Calculated properties

Task: estimate the PBEsol on rescaled r²SCAN geometries result for an extra O atom in amorphous MoN (mean over cells, without zero-point energy) (remark: not checked against measurements; a most stable site has a host atom moved to another place, and a lower one may have been missed; a learned potential made the glass).
Answer: solution energy per atom at the most stable site relative to triplet O2 gas -3.09 eV

Task: estimate the PBEsol on rescaled r²SCAN geometries result for an excess hydrogen atom in a-Ti60Ni40 (single-cell value, strongest binding site, Ti neighbor distances 1.89/1.90/1.90/1.94 Å, w/o ZPE) (remark: the same calculation in r2SCAN missed its lab check on diffusion barriers; a learned potential made the glass).
Answer: E_sol (most stable site, per atom, vs. H2 gas) -0.92 eV

Task: estimate the r²SCAN result for an excess chlorine atom in a-Ti42Si8N50 (averaged over structural models, ZPE neglected) (remark: not checked against measurements; a most stable site has a host atom moved to another place, and a lower one may have been missed; the glass itself settled at a site, which makes this unsure; a site's energy may be too low, if the glass itself settled; a learned potential made the glass).
Answer: E_sol (most stable site, per atom, vs. Cl2 gas) -1.77 eV

Task: estimate the PBEsol on rescaled r²SCAN geometries result for an excess chlorine atom in a-Ru50Ta50 (in one cell, at the most stable site, with nearby atoms Ru 2.37, Ru 2.48, Ta 2.48, Ru 2.51, Ta 2.62, Ta 2.70 Å away, without zero-point energy) (remark: not checked against measurements; a site's energy may be too low, if the glass itself settled; a learned potential made the glass).
Answer: E_sol (most stable site, per atom, vs. Cl2 gas) 0.51 eV

Task: estimate the PBEsol on rescaled r²SCAN geometries result for an extra F atom in amorphous WN (in one cell, at the most stable site, with nearby atoms W 2.05, W 2.10, N 2.38 Å away, without zero-point energy) (remark: not checked against measurements; a cell of the glass isn't fully settled; a learned potential made the glass).
Answer: E_sol (most stable site, per atom, vs. F2 gas) -2.52 eV

Task: estimate the r²SCAN result for an excess fluorine atom in a-Ti35Si22N43 (averaged over structural models, ZPE neglected) (remark: not checked against measurements; the glass itself settled at a site, which makes this unsure; a learned potential made the glass).
Answer: E_sol (most stable site, per atom, vs. F2 gas) -4.40 eV

Q: What does RPBE on rescaled r²SCAN geometries give for an excess hydrogen atom in a-Ti35Si22N43 (before zero-point correction, for one supercell, atom in its lowest-energy position 1.82 Å, 1.90 Å and 2.07 Å from three nearby Ti atoms) (remark: not checked against measurements; a learned potential made the glass)?
A: The E_sol (most stable site, per atom, vs. H2 gas) is -0.33 eV.

Task: estimate the r²SCAN result for an excess fluorine atom in a-Ta2N (before zero-point correction, for one supercell, atom in its lowest-energy position 2.15 Å, 2.19 Å and 2.26 Å from three nearby Ta atoms) (remark: not checked against measurements; a learned potential made the glass).
Answer: E_sol (most stable site, per atom, vs. F2 gas) -3.52 eV

Task: estimate the r²SCAN result for an excess chlorine atom in a-WN (in one cell, at the most stable site, with nearby atoms W 2.43, W 2.58, N 2.79 Å away, without zero-point energy) (remark: not checked against measurements; a most stable site has a host atom moved to another place, and a lower one may have been missed; a learned potential made the glass).
Answer: E_sol (most stable site, per atom, vs. Cl2 gas) -0.49 eV

Q: What does PBEsol on rescaled r²SCAN geometries give for an excess hydrogen atom in a-Ir45Ta55 (averaged over structural models, ZPE neglected) (remark: the same calculation in r2SCAN missed its lab check on diffusion barriers; a learned potential made the glass)?
A: The E_sol (most stable site, per atom, vs. H2 gas) is -0.56 eV.

Task: estimate the r²SCAN result for an excess carbon atom in a-Ti42Si8N50 (averaged over structural models, ZPE neglected) (remark: not checked against measurements; a site's energy may be too low, if the glass itself settled; a learned potential made the glass).
Answer: solution energy at the most stable site (per atom, from diamond) -0.50 eV

Q: What does r²SCAN give for an excess fluorine atom in a-W2N (before zero-point correction, for one supercell, atom in its lowest-energy position 2.15 Å, 2.19 Å and 2.37 Å from three nearby W atoms) (remark: not checked against measurements; the glass itself settled at a site, which makes this unsure; a learned potential made the glass)?
A: The E_sol (most stable site, per atom, vs. F2 gas) is -3.18 eV.

Q: What does PBEsol on rescaled r²SCAN geometries give for an extra H atom in amorphous Ni50Zr50 (mean over cells, without zero-point energy) (remark: the same calculation in r2SCAN missed its lab check on diffusion barriers; the glass itself settled at a site, which makes this unsure; a learned potential made the glass)?
A: The E_sol (most stable site, per atom, vs. H2 gas) is -0.95 eV.

Task: estimate the PBEsol on rescaled r²SCAN geometries result for an excess fluorine atom in a-Ta4N5 (averaged over structural models, ZPE neglected) (remark: not checked against measurements; a most stable site has a host atom moved to another place, and a lower one may have been missed; a learned potential made the glass).
Answer: E_sol (most stable site, per atom, vs. F2 gas) -4.09 eV

Task: estimate the PBEsol on rescaled r²SCAN geometries result for an extra N atom in amorphous TaN (in one cell, at the most stable site, with nearby atoms Ta 2.14, Ta 2.18, Ta 2.18, Ta 2.21, Ta 2.22, Ta 2.39 Å away, without zero-point energy) (remark: not checked against measurements; a learned potential made the glass).
Answer: E_sol (most stable site, per atom, vs. N2 gas) -1.86 eV

Task: estimate the r²SCAN result for an excess hydrogen atom in a-Ta2N (before zero-point correction, for one supercell, atom in its lowest-energy position 1.98 Å, 2.00 Å and 2.00 Å from three nearby Ta atoms) (remark: not checked against measurements; a learned potential made the glass).
Answer: E_sol (most stable site, per atom, vs. H2 gas) -0.71 eV